Calculated properties

InGaZnO4 in the amorphous phase, O atom (neighbours Ga at 1.83 Å (which has 4 O), Ga at 1.90 Å (3 O), Zn at 1.93 Å (4 O); 3.5 Å from the defect) at an O vacancy holding one H (charge -1; as H on metal; the missing O was bonded to 2 Ga and 1 Zn; nearest metals Zn at 1.6 Å, Ga at 1.8 Å, Ga at 1.9 Å, Zn at 3.2 Å and In at 3.3 Å)
functional: r2SCAN
remark: such values missed their lab check; a learned potential made the glass; it may ionize in a larger cell; metals trap two of the electrons, and in HSE06 such forms are almost never as stable as charge +1
C_Q(¹⁷O): 4.08 MHz
η (EFG): 0.25